Calculated properties

| Crystal | Space group | Method | Enthalpy of formation [eV per atom] |
|---|---|---|---|
| intermetallic Sr$_2$IrCd | Cm, monoclinic | vdW-DF3-opt2 | -0.2 |